Compound & Space group & Functional & Calculated band gap [eV] \\
\hline
Cu$_{2}$CdSnSeS$_{3}$ & Cm, #8 & r²SCANh & 0.90 \\